Computed values

Task: estimate the PBEsol ΔSCF on r2SCAN geometries result for the Si-vacancy pair (Si_In–V_Ga) in CuAu-I ordered InGaAs2 (P-4m2, #115) (In and Ga in alternate (001) planes (the real alloy is mostly random), charge -2, atom: As with 1 Si at 2.36 Å, 1 Ga at 2.49 Å and 1 In at 2.63 Å, 2.4 Å from the defect) (remark: such values missed their lab check; one k-point can split like atoms by about 0.3 eV).
Answer: core-level As 3d binding-energy shift (relative to the perfect crystal) -0.53 eV